{"formula": "Cl-passivated Si(100) (2×1), one Cl per dimer atom, after 3.4 per nm² of Cl-to-F exchange", "case": "one impact of a neutral 25 eV Ar atom, perpendicular incidence, path 1.55 Å from F lying 1.5 Å above the top and 1.89 Å from Si lying at the top itself, slab temperature 0 K, depths referenced to the highest host atom, positive downward", "xc": "r2SCAN molecular dynamics", "remark": "one trajectory, not a mean", "kinetic energy of the slab (at 482.5 fs) [eV]": 8.36, "kinetic energy of the slab (at 524.5 fs) [eV]": 8.58}
{"formula": "hydroxylated monoclinic HfO2(-111), with 2.3 terminal OH, 2.3 bridging OH and 2.3 H2O per nm²", "case": "one impact of a neutral 50 eV Ar atom, incident along the normal, aimed at a point 0.1 Å from the highest Hf atom, on a line that passes 1.78 Å from O 1.0 Å below the top and 0.10 Å from Hf 2.1 Å below the top, slab at 0 K, depths below the host's highest atom, negative above it", "xc": "r2SCAN molecular dynamics", "remark": "the pseudopotentials make the closest collision's repulsion too high; the total energy wasn't well conserved; one trajectory, not a mean", "kinetic energy of the slab (at 419.8 fs) [eV]": 8.75}